Formula & Symmetry & System & Functional & Remark & Surface energy [J/m²] \\
\hline
W4Pt5Cu & P4/mmm & (101) surface, 10.8 Å film & EAM (force field) & - & 2.5 \\
ordered AlP$_{0.4}$Sb$_{0.6}$ (100) surface & Imm2 & 8.3 Å slab & r2SCAN & - & 0.7 \\
Cu$_{4}$Y$_{3}$Zn$_{2}$ (110) surface & C2/m & 15.5 Å slab & PBEsol & - & 1.3 \\
HgZn2SSe2 & Cm & (010) surface, 4.0 Å film & SCAN+rVV10 & doubtful: it includes the strain energy of another functional's geometry & 0.4 \\